DFT (r2SCAN) gives SrS2 [I4/mcm] a mean atomic volume of 24.0 Å³ per atom.
DFT (r2SCAN) predicts that Ti4In3B2 [Pm, monoclinic] has a mean atomic volume of 15.8 Å³ per atom.